Simulation summary

* Sr2HfSnO6 [I4/m]: DFT-PBE (remark: doubtful: it includes the strain energy of another functional's geometry) formation energy -2.79 eV per atom